DFT results

formula  space group  system  theory  remark  result
RbVF4·2H2O(10-1)  C2/c, #15  H-terminated, with FHO beneath  r2SCAN+U  -  displacement of surface hydrogen atoms away from the middle of the slab 0.08 Å
Sr3TeS2  Immm, #71  S vacancy  r2SCAN+rVV10 with HSE06 band edges  further charges may be stable  (+/2+) double donor level above the valence band 1.01 eV; (+/2+) double donor level below the conduction band 1.63 eV; (0/+) donor level above the valence band 2.23 eV; (0/+) donor level below the conduction band 0.42 eV
IrSb2  P21/c  (010) surface, ending in Sb over Ir, from the bulk band edges  DFT-HSE06  -  electron affinity 4.40 eV
ordered Ga0.5Al0.5N  I-42d, #122  N-on-Al antisite  r2SCAN with HSE06 band edges  -  unpaired-electron count n_unp at a net charge of +2 0.00; unpaired-electron count n_unp at a net charge of +1 1; unpaired-electron count n_unp at a net charge of 0 0.00; unpaired-electron count n_unp at a net charge of -1 1; unpaired-electron count n_unp at a net charge of -2 0.00
BaSeF6(10-10)  R-3m, #166  F-terminated, with 2 F and BaSe beneath  DFT-r2SCAN  -  calculated band gap at the surface 4.46 eV
LaMg2NbN4  Pmn21  Nb vacancy, in the growth that favours it most  r2SCAN with HSE06 band edges  further charges may be stable  formation energy at the VBM for charge state -3 14.32 eV; formation energy at the VBM for charge state -4 16.17 eV; formation energy at the VBM for charge state -5 18.71 eV
ordered Mg0.4Hg0.2Zn0.4Se  I-4m2, #119  neutral Hg vacancy, Hg-rich  r2SCAN+rVV10  -  ΔE_f without atomic relaxation 2.84 eV; change in net magnetic moment 0.0 Bohr magnetons
MnAl6  Cmcm  (110) surface, ending in Al over 2 Al  DFT-r2SCAN  -  surface energy σ 1.30 J/m²